Relaxed structures from a DFT study of N on Si's site at the Si core of the Frank partial of vacancy type in SiC (P63mc)

They can include metastable forms and reference structures, such as a clean host or a free molecule. Learned potentials proposed many of the starting structures, and made any amorphous part.

The defect in the dipole's cell (C360NSi359, charge +1, net moment 2 μB), relaxed in r2SCAN with forces of up to 0.10 eV/Å left:
720
Lattice="15.9459 -19.0004 0.0069 16.0182 19.0004 0.1043 0 0 12.3107" pbc="T T T"
Si 21.263 -10.885 0.045
C 15.933 -9.077 0.031
Si 19.472 -8.435 0.05
C 21.252 -8.994 0.054
Si 24.796 -8.04 0.067
C 14.195 -6.493 0.051
C 19.482 -6.545 0.073
Si 15.981 -5.932 0.069
Si 21.236 -5.865 0.076
C 16.033 -4.06 0.105
C 21.257 -3.996 0.098
C 10.711 -3.709 0.067
Si 17.796 -3.438 0.111
Si 12.551 -3.338 0.103
C 8.991 2.863 0.12
C 19.493 3.427 0.148
Si 21.234 4.016 0.121
C 10.689 5.604 0.116
Si 7.117 5.745 0.067
C 16.011 5.931 0.12
C 21.271 5.866 0.093
Si 12.457 6.374 0.118
Si 17.768 6.576 0.109
C 7.125 7.654 0.066
C 12.467 8.254 0.097
C 17.767 8.467 0.087
Si 10.658 8.681 0.088
Si 15.989 9.081 0.089
C 10.66 10.565 0.069
C 17.881 -1.563 0.152
C 12.696 -1.512 0.186
Si 10.984 -0.871 0.235
Si 16.137 -0.936 0.161
Si 21.368 -0.911 0.151
C 16.139 0.93 0.194
Si 14.398 1.55 0.208
Si 19.564 1.561 0.225
C 14.298 3.409 0.162
Si 10.736 3.744 0.154
Si 16.034 4.058 0.15
C 11.049 0.917 0.294
C 21.341 0.934 0.311
Si 9.228 1.023 0.398
Si 6.357 0.232 1.223
C 4.492 -0.356 1.346
C 8 -3.317 1.406
C 2.626 -2.9 1.447
Si 4.457 -2.304 1.419
Si 0.787 0.325 1.429
C 16.779 -16.753 1.47
C 18.614 -14.201 1.52
C 13.219 -14.048 1.498
Si 15.024 -13.492 1.514
Si 20.405 -13.519 1.548
C 15.033 -11.575 1.543
C 9.727 -11.11 1.514
Si 13.276 -10.835 1.537
C 7.943 -8.388 1.498
Si 11.511 -8.152 1.538
C 6.165 -5.673 1.475
Si 7.97 -5.223 1.46
C 30.882 -0.305 1.548
C 24.965 0.672 1.496
C 6.349 2.285 1.479
C 27.355 2.517 1.545
Si 2.664 2.878 1.47
Si 23.859 3.825 1.499
C 20.399 -11.588 1.575
Si 18.605 -10.997 1.562
C 18.597 -9.096 1.582
C 13.261 -8.941 1.556
C 23.924 -8.746 1.603
Si 16.829 -8.459 1.577
Si 22.119 -8.302 1.598
C 16.845 -6.568 1.604
C 22.123 -6.427 1.613
C 11.519 -6.27 1.556
Si 18.611 -5.937 1.615
Si 13.339 -5.835 1.591
Si 23.87 -5.697 1.605
C 18.651 -4.061 1.643
C 13.4 -3.986 1.638
C 23.857 -3.86 1.605
Si 15.184 -3.42 1.649
Si 20.401 -3.403 1.644
Si 9.819 -3.012 1.609
Si 25.504 -2.938 1.597
C 29.102 -2.928 1.577
Si 24.158 -1.051 1.588
Si 27.114 0.588 1.553
Si 29.186 3.023 1.573
Si 8.04 3.306 1.632
C 8.028 5.217 1.618
C 23.928 5.651 1.572
Si 25.749 5.992 1.593
Si 9.776 6.096 1.647
Si 20.41 6.518 1.634
C 9.795 7.981 1.629
Si 7.98 8.373 1.607
C 15.122 8.424 1.632
C 20.416 8.396 1.616
Si 23.993 8.724 1.603
Si 13.327 8.942 1.631
Si 18.652 9.082 1.621
C 13.317 10.844 1.61
C 18.64 10.979 1.605
Si 11.508 11.299 1.605
Si 22.201 11.418 1.599
Si 16.856 11.636 1.604
C 11.493 13.219 1.595
C 16.84 13.558 1.586
Si 13.215 14.09 1.587
Si 18.638 14.176 1.577
Si 14.968 16.755 1.562
C 15.283 -1.555 1.697
C 20.504 -1.537 1.684
Si 13.554 -0.917 1.723
Si 18.739 -0.937 1.693
C 18.725 0.93 1.749
Si 16.974 1.563 1.73
C 11.683 3.32 1.705
C 16.902 3.439 1.692
C 22.082 3.398 1.669
Si 13.412 3.99 1.695
Si 18.641 4.062 1.684
C 13.372 5.841 1.661
C 18.641 5.935 1.652
Si 15.124 6.538 1.655
C 9.954 -1.181 1.803
C 13.576 0.925 1.756
Si 11.834 1.505 1.807
Si 22.199 1.598 1.869
C 8.768 -0.069 2.046
N 24.134 1.567 2.32
C 7.284 -0.558 2.611
Si 7.181 -2.509 2.9
Si 3.566 0.306 2.918
C 24.63 2.844 2.945
C 14.036 -16.693 3.003
Si 15.873 -16.098 3.014
C 15.908 -14.175 3.046
Si 12.35 -13.338 3.042
Si 8.845 -7.85 3.037
C 8.832 -5.951 3.017
Si 5.313 -4.945 3.007
C 5.346 -3.002 2.968
C 1.715 -0.324 2.957
C 3.585 2.237 3
Si 5.404 2.908 3.027
Si 17.71 -13.557 3.062
C 17.713 -11.638 3.093
C 12.36 -11.416 3.068
Si 15.938 -10.972 3.086
Si 21.263 -10.885 3.122
Si 10.628 -10.58 3.058
C 15.934 -9.077 3.108
C 21.252 -8.994 3.13
C 10.596 -8.687 3.069
Si 14.176 -8.372 3.099
Si 19.472 -8.435 3.127
Si 24.796 -8.04 3.143
C 14.196 -6.493 3.127
C 19.482 -6.545 3.15
C 24.797 -6.164 3.142
Si 15.982 -5.932 3.146
Si 10.661 -5.573 3.094
Si 26.516 -5.265 3.138
C 10.711 -3.71 3.144
Si 22.995 -3.316 3.149
C 26.485 -3.319 3.131
Si 28.156 -2.328 3.113
C 23.157 -1.418 3.138
C 28.044 -0.261 3.067
Si 29.96 0.359 3.082
Si 26.503 3.22 3.085
C 5.381 4.871 3.08
C 26.545 5.168 3.129
Si 7.117 5.745 3.144
Si 23.071 6.326 3.127
C 7.125 7.654 3.143
C 23.076 8.198 3.139
C 10.661 10.566 3.146
C 21.304 10.848 3.14
C 15.972 10.984 3.147
Si 14.173 11.554 3.145
Si 19.537 11.589 3.14
C 14.145 13.497 3.128
C 19.528 13.509 3.12
Si 15.928 14.19 3.122
C 15.9 16.119 3.101
Si 17.727 16.752 3.087
Si 21.236 -5.865 3.155
C 16.034 -4.061 3.182
C 21.258 -3.995 3.175
Si 17.796 -3.438 3.188
Si 12.55 -3.338 3.181
C 17.881 -1.564 3.225
Si 16.138 -0.937 3.236
Si 21.371 -0.912 3.228
C 8.991 2.863 3.197
C 14.299 3.409 3.238
C 19.5 3.425 3.225
Si 10.736 3.744 3.231
Si 21.243 4.008 3.223
Si 16.034 4.058 3.227
C 10.689 5.604 3.193
C 16.011 5.931 3.197
C 21.273 5.858 3.177
Si 12.457 6.375 3.196
Si 17.768 6.575 3.188
C 12.466 8.254 3.174
C 17.767 8.466 3.165
Si 10.658 8.681 3.165
Si 21.32 8.959 3.151
Si 15.989 9.081 3.167
C 12.696 -1.513 3.263
Si 10.984 -0.871 3.312
C 16.14 0.929 3.266
Si 14.398 1.55 3.283
Si 19.581 1.558 3.288
C 11.049 0.917 3.371
C 21.374 0.927 3.353
Si 9.227 1.023 3.476
Si 6.356 0.232 4.301
C 4.492 -0.356 4.424
C 16.78 -16.753 4.547
Si 7.97 -5.223 4.538
C 7.999 -3.317 4.483
C 2.626 -2.9 4.524
Si 4.457 -2.304 4.496
Si 0.79 0.325 4.506
Si 2.664 2.878 4.547
C 18.615 -14.2 4.597
C 13.223 -14.048 4.575
Si 15.025 -13.492 4.587
Si 20.405 -13.518 4.625
C 15.034 -11.575 4.617
C 9.721 -11.123 4.591
Si 18.606 -10.997 4.639
Si 13.276 -10.836 4.609
C 13.261 -8.941 4.627
C 7.943 -8.391 4.574
Si 11.512 -8.152 4.612
C 11.519 -6.27 4.632
C 6.165 -5.674 4.553
Si 24.236 -1.101 4.642
C 30.891 -0.305 4.624
Si 27.244 0.515 4.62
C 6.349 2.285 4.557
C 27.361 2.499 4.635
Si 29.186 3.022 4.65
Si 23.855 3.723 4.621
C 23.93 5.588 4.629
Si 14.973 16.756 4.639
C 20.399 -11.588 4.652
C 18.597 -9.097 4.658
C 23.923 -8.746 4.68
Si 16.829 -8.459 4.654
Si 22.116 -8.307 4.676
C 16.845 -6.569 4.681
C 22.116 -6.437 4.691
Si 18.61 -5.937 4.692
Si 13.339 -5.835 4.667
Si 23.863 -5.715 4.685
C 18.65 -4.062 4.72
C 13.4 -3.986 4.715
C 23.843 -3.894 4.685
Si 15.184 -3.42 4.726
Si 20.399 -3.402 4.72
Si 9.819 -3.012 4.687
Si 25.496 -2.986 4.682
C 29.109 -2.929 4.653
C 25.413 0.303 4.72
Si 8.04 3.306 4.71
C 8.029 5.217 4.696
C 13.372 5.841 4.739
C 18.641 5.932 4.729
Si 25.742 5.973 4.671
Si 9.776 6.096 4.724
Si 15.124 6.538 4.733
Si 20.41 6.514 4.714
C 9.796 7.981 4.707
Si 7.981 8.373 4.684
C 15.122 8.424 4.71
C 20.416 8.393 4.693
Si 23.993 8.72 4.679
Si 13.327 8.942 4.709
Si 18.652 9.081 4.699
C 13.317 10.844 4.687
C 18.64 10.978 4.682
Si 11.508 11.3 4.682
Si 22.202 11.417 4.676
Si 16.856 11.636 4.682
C 11.493 13.221 4.669
C 16.84 13.558 4.664
Si 13.217 14.09 4.664
Si 18.638 14.176 4.655
C 15.283 -1.555 4.773
C 20.499 -1.535 4.758
Si 13.555 -0.917 4.8
Si 18.738 -0.938 4.768
C 13.577 0.925 4.831
C 18.729 0.928 4.811
Si 16.977 1.563 4.799
C 11.683 3.32 4.782
C 22.08 3.336 4.76
C 16.902 3.438 4.768
Si 13.412 3.989 4.772
Si 18.642 4.058 4.763
C 9.954 -1.181 4.881
Si 11.835 1.505 4.884
Si 22.209 1.493 4.97
C 8.768 -0.069 5.124
C 7.284 -0.558 5.688
C 5.345 -3.002 6.046
Si 7.181 -2.509 5.977
C 1.717 -0.323 6.036
Si 3.566 0.306 5.997
Si 24.504 1.261 5.982
C 14.039 -16.694 6.083
Si 15.874 -16.097 6.092
C 15.909 -14.173 6.122
Si 17.711 -13.556 6.139
Si 12.379 -13.301 6.119
C 12.379 -11.39 6.147
Si 10.633 -10.577 6.131
C 10.597 -8.685 6.143
Si 8.846 -7.85 6.112
C 8.832 -5.951 6.093
Si 5.312 -4.945 6.084
C 3.585 2.238 6.077
Si 5.404 2.908 6.104
C 17.714 -11.637 6.17
Si 15.939 -10.972 6.162
Si 21.263 -10.886 6.2
C 15.933 -9.076 6.184
C 21.251 -8.997 6.209
Si 14.176 -8.372 6.175
Si 19.472 -8.436 6.205
Si 24.797 -8.043 6.222
C 14.195 -6.493 6.203
C 19.48 -6.546 6.228
C 24.8 -6.17 6.221
Si 15.981 -5.932 6.223
Si 21.234 -5.866 6.232
Si 10.661 -5.573 6.17
Si 26.521 -5.269 6.219
C 10.711 -3.709 6.221
Si 22.989 -3.318 6.222
C 26.495 -3.335 6.214
Si 28.168 -2.335 6.195
C 23.156 -1.42 6.202
C 28.104 -0.275 6.165
Si 29.98 0.354 6.173
C 24.711 3.082 6.156
Si 26.552 3.32 6.182
C 5.381 4.871 6.157
C 26.6 5.238 6.207
Si 7.117 5.745 6.222
C 21.274 5.845 6.249
Si 23.073 6.31 6.196
C 7.126 7.654 6.221
C 23.077 8.189 6.21
C 17.767 8.465 6.242
Si 10.659 8.68 6.243
Si 21.321 8.956 6.226
Si 15.989 9.08 6.244
C 10.662 10.564 6.223
C 21.304 10.846 6.217
C 15.973 10.983 6.225
Si 14.173 11.553 6.223
Si 19.537 11.589 6.217
C 14.145 13.496 6.206
C 19.527 13.509 6.198
Si 15.928 14.19 6.2
C 15.902 16.119 6.18
Si 17.728 16.752 6.166
C 16.033 -4.061 6.259
C 21.252 -3.997 6.252
Si 17.796 -3.438 6.265
Si 12.551 -3.338 6.258
C 17.88 -1.563 6.302
C 12.697 -1.512 6.341
Si 16.138 -0.936 6.313
Si 21.361 -0.919 6.312
C 16.141 0.93 6.34
C 8.992 2.863 6.275
C 14.298 3.409 6.315
C 19.493 3.42 6.306
Si 10.736 3.744 6.309
Si 21.244 3.987 6.296
Si 16.033 4.057 6.304
C 10.689 5.603 6.271
C 16.01 5.93 6.274
Si 12.457 6.374 6.273
Si 17.767 6.574 6.265
C 12.467 8.253 6.252
Si 10.985 -0.872 6.39
C 11.05 0.917 6.449
Si 14.399 1.55 6.358
Si 19.549 1.551 6.372
C 21.284 0.911 6.452
Si 9.228 1.023 6.554
Si 6.356 0.232 7.379
C 4.491 -0.356 7.503
C 16.781 -16.752 7.626
C 7.943 -8.389 7.649
C 6.164 -5.673 7.63
Si 7.97 -5.222 7.615
C 8 -3.316 7.561
C 2.626 -2.899 7.603
Si 4.457 -2.304 7.574
Si 0.793 0.325 7.588
C 25.265 0.448 7.574
C 6.349 2.286 7.635
Si 2.664 2.879 7.625
C 18.615 -14.2 7.675
C 13.23 -14.04 7.653
Si 15.03 -13.488 7.667
Si 20.405 -13.518 7.703
C 15.039 -11.571 7.696
C 20.399 -11.588 7.73
C 9.728 -11.102 7.669
Si 18.605 -10.997 7.717
Si 13.284 -10.824 7.688
C 18.596 -9.097 7.736
C 13.263 -8.934 7.707
Si 16.828 -8.459 7.731
Si 11.512 -8.15 7.689
C 11.519 -6.268 7.709
Si 13.34 -5.835 7.745
C 29.112 -2.935 7.736
Si 24.227 -1.11 7.716
C 30.902 -0.306 7.71
Si 27.199 0.527 7.664
C 27.366 2.517 7.716
Si 29.19 3.026 7.73
Si 23.878 3.802 7.714
C 23.932 5.644 7.728
Si 25.754 6.002 7.748
C 16.839 13.558 7.742
Si 13.218 14.087 7.744
Si 18.637 14.176 7.733
Si 14.975 16.755 7.72
C 23.923 -8.748 7.759
Si 22.116 -8.307 7.753
C 16.843 -6.569 7.759
C 22.116 -6.437 7.768
Si 18.608 -5.938 7.77
Si 23.864 -5.714 7.76
C 18.646 -4.064 7.799
C 13.401 -3.985 7.792
C 23.844 -3.891 7.76
Si 15.185 -3.419 7.804
Si 20.395 -3.407 7.8
Si 9.819 -3.012 7.764
Si 25.498 -2.98 7.755
C 20.492 -1.545 7.841
Si 18.733 -0.938 7.848
Si 8.04 3.306 7.788
C 16.897 3.439 7.846
C 22.094 3.359 7.834
Si 13.413 3.989 7.85
Si 18.638 4.059 7.838
C 8.028 5.217 7.774
C 13.372 5.84 7.816
C 18.64 5.934 7.805
Si 9.777 6.096 7.802
Si 15.124 6.537 7.81
Si 20.411 6.514 7.786
C 9.796 7.981 7.784
Si 7.981 8.372 7.762
C 15.123 8.423 7.788
C 20.417 8.393 7.768
Si 23.993 8.722 7.753
Si 13.328 8.941 7.786
Si 18.653 9.081 7.775
C 13.318 10.842 7.766
C 18.64 10.979 7.76
Si 11.51 11.297 7.76
Si 22.201 11.418 7.753
Si 16.856 11.636 7.76
C 11.496 13.214 7.75
C 15.285 -1.554 7.851
Si 13.556 -0.917 7.878
C 13.58 0.926 7.909
C 18.702 0.928 7.899
Si 16.964 1.563 7.882
C 11.683 3.32 7.86
C 9.954 -1.181 7.958
Si 11.836 1.505 7.962
Si 22.166 1.515 8.027
C 8.769 -0.069 8.201
C 7.285 -0.558 8.766
Si 24.465 1.277 9.016
C 5.346 -3.001 9.123
Si 7.182 -2.509 9.055
C 1.715 -0.323 9.118
Si 3.566 0.307 9.077
C 14.039 -16.692 9.162
Si 15.874 -16.097 9.17
C 15.911 -14.173 9.202
Si 17.711 -13.556 9.217
Si 12.381 -13.297 9.195
C 17.715 -11.637 9.249
C 12.381 -11.386 9.223
Si 15.941 -10.97 9.241
Si 10.637 -10.568 9.21
C 10.598 -8.679 9.222
Si 8.845 -7.848 9.189
C 8.832 -5.95 9.171
Si 10.662 -5.573 9.248
Si 5.312 -4.945 9.162
C 28.062 -0.27 9.224
Si 29.962 0.356 9.242
C 3.585 2.238 9.156
Si 5.404 2.908 9.182
C 24.696 3.096 9.235
C 5.381 4.871 9.235
Si 17.726 16.752 9.246
Si 21.262 -10.886 9.278
C 15.934 -9.075 9.263
C 21.251 -8.996 9.286
Si 14.177 -8.368 9.255
Si 19.471 -8.436 9.283
Si 24.797 -8.043 9.299
C 14.196 -6.49 9.282
C 19.48 -6.547 9.306
C 24.799 -6.17 9.298
Si 15.981 -5.931 9.301
Si 21.233 -5.867 9.31
Si 26.52 -5.271 9.295
C 16.033 -4.06 9.338
C 21.252 -3.998 9.331
C 10.712 -3.709 9.299
Si 17.796 -3.438 9.344
Si 12.552 -3.338 9.336
Si 22.988 -3.321 9.297
C 26.493 -3.338 9.29
Si 28.159 -2.335 9.268
C 23.152 -1.421 9.279
Si 26.545 3.327 9.258
C 26.599 5.246 9.284
C 10.689 5.603 9.349
Si 7.117 5.745 9.3
C 21.273 5.859 9.325
Si 23.069 6.341 9.275
Si 17.767 6.575 9.342
C 7.125 7.654 9.299
C 23.074 8.21 9.291
C 12.467 8.253 9.33
C 17.767 8.466 9.319
Si 10.659 8.68 9.321
Si 21.319 8.963 9.303
Si 15.989 9.08 9.322
C 10.662 10.564 9.302
C 21.302 10.851 9.294
C 15.972 10.984 9.303
Si 14.173 11.553 9.301
Si 19.536 11.591 9.295
C 14.145 13.497 9.286
C 19.527 13.51 9.275
Si 15.927 14.19 9.279
C 15.9 16.119 9.262
C 17.879 -1.563 9.384
C 12.697 -1.512 9.419
Si 16.137 -0.936 9.394
Si 21.357 -0.916 9.384
C 16.138 0.93 9.426
Si 14.398 1.55 9.44
Si 19.537 1.555 9.446
C 8.992 2.863 9.353
C 14.297 3.409 9.394
C 19.491 3.425 9.38
Si 10.736 3.744 9.387
Si 21.241 4.003 9.361
Si 16.032 4.058 9.382
C 16.01 5.931 9.353
Si 12.457 6.374 9.351
Si 10.985 -0.872 9.468
C 11.051 0.917 9.526
C 21.271 0.917 9.524
Si 9.229 1.023 9.631
Si 6.357 0.232 10.457
C 8 -3.316 10.638
C 4.492 -0.356 10.58
C 25.267 0.446 10.603
C 16.778 -16.753 10.704
C 13.229 -14.04 10.73
Si 15.03 -13.489 10.744
C 9.729 -11.096 10.746
C 7.943 -8.384 10.729
C 6.164 -5.672 10.708
Si 7.97 -5.222 10.693
C 2.626 -2.9 10.681
Si 4.457 -2.304 10.652
Si 0.783 0.325 10.668
Si 27.183 0.532 10.734
C 6.349 2.285 10.713
Si 2.663 2.878 10.703
C 18.614 -14.201 10.753
Si 20.404 -13.518 10.781
C 15.038 -11.572 10.774
C 20.399 -11.588 10.808
Si 18.605 -10.997 10.795
Si 13.284 -10.824 10.766
C 18.597 -9.097 10.815
C 13.263 -8.933 10.786
C 23.923 -8.746 10.837
Si 16.828 -8.458 10.81
Si 22.117 -8.307 10.83
Si 11.512 -8.149 10.769
C 16.844 -6.568 10.837
C 22.117 -6.436 10.846
C 11.519 -6.268 10.788
Si 18.61 -5.938 10.848
Si 13.339 -5.835 10.824
Si 23.864 -5.713 10.836
C 23.844 -3.891 10.835
Si 9.819 -3.012 10.842
Si 25.497 -2.982 10.827
C 29.102 -2.926 10.816
Si 24.226 -1.115 10.784
C 30.872 -0.305 10.79
C 27.362 2.52 10.79
Si 29.187 3.027 10.805
Si 23.867 3.829 10.769
C 23.928 5.664 10.802
Si 25.753 6.011 10.823
Si 7.981 8.373 10.84
C 20.416 8.398 10.846
Si 23.994 8.73 10.832
C 13.317 10.843 10.844
C 18.64 10.98 10.837
Si 11.508 11.299 10.839
Si 22.201 11.42 10.831
Si 16.856 11.636 10.838
C 11.492 13.219 10.831
C 16.839 13.558 10.82
Si 13.214 14.09 10.823
Si 18.638 14.176 10.811
Si 14.966 16.756 10.799
C 18.649 -4.062 10.877
C 13.4 -3.985 10.871
Si 15.184 -3.419 10.883
Si 20.398 -3.403 10.879
C 15.284 -1.554 10.931
C 20.496 -1.537 10.921
Si 18.735 -0.936 10.928
Si 8.04 3.306 10.865
C 11.683 3.32 10.938
C 16.898 3.439 10.925
C 22.085 3.381 10.904
Si 13.412 3.989 10.928
Si 18.638 4.061 10.914
C 8.029 5.217 10.852
C 13.372 5.841 10.895
C 18.64 5.935 10.884
Si 9.776 6.095 10.88
Si 15.124 6.538 10.888
Si 20.409 6.52 10.862
C 9.796 7.981 10.862
C 15.122 8.424 10.865
Si 13.327 8.942 10.864
Si 18.652 9.083 10.853
C 9.954 -1.181 11.036
Si 13.555 -0.917 10.956
C 13.577 0.926 10.989
C 18.717 0.931 10.989
Si 11.835 1.505 11.041
Si 16.969 1.564 10.967
Si 22.158 1.539 11.072
C 8.769 -0.069 11.279
C 7.285 -0.558 11.844
Si 24.421 1.323 11.969
Si 7.182 -2.509 12.133
C 14.032 -16.692 12.239
Si 15.872 -16.098 12.248
C 8.832 -5.95 12.25
Si 5.313 -4.945 12.24
C 5.346 -3.002 12.201
C 1.714 -0.324 12.192
Si 3.566 0.306 12.152
C 3.585 2.237 12.233
C 15.906 -14.174 12.281
Si 17.709 -13.557 12.296
Si 12.379 -13.299 12.272
C 17.713 -11.638 12.327
C 12.379 -11.389 12.299
Si 15.938 -10.972 12.32
Si 10.635 -10.571 12.29
C 10.597 -8.681 12.302
Si 14.175 -8.372 12.335
Si 8.845 -7.848 12.27
Si 10.661 -5.573 12.327
C 27.975 -0.263 12.323
Si 29.941 0.362 12.332
Si 5.404 2.908 12.26
C 24.69 3.117 12.275
Si 26.54 3.332 12.321
C 5.381 4.871 12.313
C 15.899 16.119 12.337
Si 17.726 16.751 12.322
C 24.797 -6.165 12.378
Si 26.515 -5.268 12.376
Si 22.993 -3.315 12.372
C 26.481 -3.327 12.372
Si 28.142 -2.329 12.35
C 23.157 -1.421 12.353
C 26.596 5.246 12.36
Si 23.067 6.344 12.351
C 23.075 8.21 12.371
Si 21.318 8.964 12.382
C 21.303 10.851 12.373
C 15.972 10.984 12.38
Si 14.172 11.554 12.378
Si 19.536 11.591 12.373
C 14.145 13.497 12.363
C 19.528 13.509 12.353
Si 15.927 14.19 12.356
